First-principles data

crystal, symmetry, lab value, method, K_0 [GPa]
Cd4MgSe2Te3, "Imm2, #44", -, PET-OMAD-S (machine-learned potential), 43
ScGa2N3, "P3m1, #156", -, PET-OMat-S (machine-learned potential), 149
BC8 silicon, -, "bulk modulus = 117 GPa (Si-III (bc8), pressure derivative fixed at 5, compression)", PBEsol, 92
B2 NiAl, Pm-3m, bulk modulus = 166 GPa, LDA, 185
MoGeO4, "I-4m2, #119", -, PET-OMAD-S (machine-learned potential), 158
NbWMo2S8, "Pmm2, #25", -, rev-vdW-DF2, 64
PtRu3Ge2Si2, "Amm2, #38", -, MACE-MPA-0 (machine-learned potential), 170
GaAlB2N4, "Amm2, #38", -, PBEsol, 267